First-principles data

With DFT-r2SCAN, we obtain for a neutral C vacancy in TiCrCN (R3m) (28-atom cell) (remark: not the ground state) a N(E) within ~0.4 eV of EF of 0.349 states/eV per atom, a spin polarization near the Fermi level of 24.47 %, a total spin moment ms of the cell of 16.49 μ_B and a largest local spin magnetic moment μ_spin of 2.480 μ_B.